SrMg5Sb4 (P-3m1) (carriers: electrons) was studied in a calculation of masses (PBEsol's bands fitted to HSE06's, without spin-orbit coupling), where its HSE06 minimum direct CB1–CB2 splitting near the CBM equals 0.41 eV. ZrSeS2 (Pm) (carriers: electrons) was studied in a calculation of masses (PBEsol's bands fitted to HSE06's, with spin-orbit coupling), where its HSE06 minimum direct CB1–CB2 splitting near the CBM equals 0.63 eV. Within a calculation of masses (PBEsol's bands fitted to HSE06's, with spin-orbit coupling only for holes), NaCaIBr2 (Cmcm, #63) (carriers: both) is found to have a HSE06 minimum direct CB1–CB2 splitting near the CBM of 0.60 eV, an average effective mass of holes with the HSE06 hybrid functional of 1.07 m_0, a HSE06 hole effective mass along the lightest direction of 0.39 m_0, a HSE06 hole effective mass along the heaviest direction of 35.06 m_0, a m*_DOS,h (HSE06) of 2.46 m_0 and an assured HSE06 hole DOS effective mass of 1.93 m_0. ZnMoN2 (P6_3mc, #186) (carriers: both) was studied in HSE, where its HSE06 minimum direct CB1–CB2 splitting near the CBM equals 1.03 eV, its smallest HSE06 direct gap between the first and second conduction bands near the band edge (up to 5 eV) equals 1.03 eV, its HSE06 hole effective mass along the lightest direction equals 0.54 m_0, its HSE06 hole effective mass along the heaviest direction equals 0.62 m_0, its m*_DOS,h (HSE06) equals 0.58 m_0 and its assured HSE06 hole DOS effective mass equals 0.58 m_0. Within a calculation of masses (PBEsol's bands fitted to HSE06's, without spin-orbit coupling), petedunnite (CaZnSi2O6) (carriers: electrons) is found to have a HSE06 minimum direct CB1–CB2 splitting near the CBM of 2.44 eV.